{"formula": "Cl-terminated Si0.5Ge0.5(100)-(2×1) with one Cl per dimer atom", "case": "etch step H(g) → H (on the site's neighbour Si), with none of the surface's bonds parted (the first reaction of H• near the Si-Si back bond of (*Si)2SiCl2; once the site has reacted with 1 Cl2), near the site: one Si that starts bonded to Si at 2.33, Si at 2.35, Si at 2.35 and Ge at 2.41 Å, 1.22 nm² cell", "xc": "r2SCAN+rVV10", "remark": "includes the strain of a crowded layer; one random arrangement of the alloy; the saddle may be that of another motion", "Si-H distance at the transition state (a bond that the reaction forms) [Å]": 3.95}